Simulation summary

full-Heusler Sr2AuBi
functional: hybrid DFT (HSE06)
calculated smallest valence-to-conduction band separation at the same k-point: 0.67 eV
calculated fundamental gap including spin–orbit effects: 0.39 eV
calculated minimum direct band gap with spin-orbit coupling: 0.39 eV

Na3CeBr6 (R3)
functional: hybrid DFT (HSE06)
calculated smallest valence-to-conduction band separation at the same k-point: 4.84 eV

NaAgFeF6 (P42nm)
functional: hybrid DFT (HSE06)
calculated smallest valence-to-conduction band separation at the same k-point: 2.18 eV

TlUSbO6 (Imma)
functional: DFT (r2SCAN)
calculated smallest valence-to-conduction band separation at the same k-point: 2.08 eV
calculated fundamental gap including spin–orbit effects: 1.71 eV

KNaMgO2 (C2/c)
functional: hybrid DFT (HSE06)
calculated smallest valence-to-conduction band separation at the same k-point: 4.22 eV
calculated fundamental gap including spin–orbit effects: 4.23 eV

NaBaCeCl6 (P-31c)
functional: hybrid DFT (HSE06)
calculated smallest valence-to-conduction band separation at the same k-point: 4.84 eV

Mn3Fe2V(PO4)6 (P1)
functional: hybrid DFT (HSE06)
calculated smallest valence-to-conduction band separation at the same k-point: 2.27 eV

LiAuF6 (R-3)
functional: hybrid DFT (HSE06)
calculated smallest valence-to-conduction band separation at the same k-point: 4.30 eV
calculated fundamental gap including spin–orbit effects: 4.29 eV
calculated minimum direct band gap with spin-orbit coupling: 4.30 eV

C7H14N4OS (P-1)
functional: hybrid DFT (HSE06)
calculated smallest valence-to-conduction band separation at the same k-point: 3.68 eV
calculated fundamental gap including spin–orbit effects: 3.64 eV

K2CeU2Se6 (C2/m)
functional: hybrid DFT (HSE06)
calculated smallest valence-to-conduction band separation at the same k-point: 0.45 eV

K2MoF5 (C2/c)
functional: hybrid DFT (HSE06)
calculated smallest valence-to-conduction band separation at the same k-point: 4.04 eV

α-HC(NH2)2SnI3 (Amm2)
functional: hybrid DFT (HSE06)
calculated smallest valence-to-conduction band separation at the same k-point: 1.06 eV
calculated fundamental gap including spin–orbit effects: 0.75 eV
calculated minimum direct band gap with spin-orbit coupling: 0.75 eV